Simulation summary

[r2SCAN+rVV10//rev-vdW-DF2] the reaction Hf(N(CH3)2)3(NH3)(Cp)* → Hf(N(CH3)2)3(Cp)* + NH3* on Hf/N-terminated HfN(100) (remark: this method puts whole depositions too far uphill): reaction energy relative to isolated adsorbed species, without coadsorbate interactions = -0.55 eV
[r2SCAN molecular dynamics] (100)-oriented silicon with 13.5 × 10¹⁴ fluorine atoms/cm² added to its bare p(2×2) asymmetric-dimer surface, one impact of a neutral 50 eV Ar atom, normally incident, offset 0.1 Å from the centre of the widest interatomic gap at the top, straight-line path 1.44 Å from the F 0.5 Å below the top and 0.89 Å from the Si 3.5 Å below the top, Ts = 0 K, depth positive into the host from its highest atom, negative above (remark: one trajectory, not a mean): distance of the incident particle from the nearest target atom 26.8 fs into the simulation = 2.06 Å, distance of the incident particle from the nearest target atom 31.4 fs into the simulation = 2.06 Å, distance of the incident particle from the nearest target atom 39 fs into the simulation = 1.41 Å, distance of the incident particle from the nearest target atom 95.3 fs into the simulation = 3.07 Å, distance of the incident particle from the nearest target atom 221.3 fs into the simulation = 2.13 Å, distance of the incident particle from the nearest target atom 347.3 fs into the simulation = 2.87 Å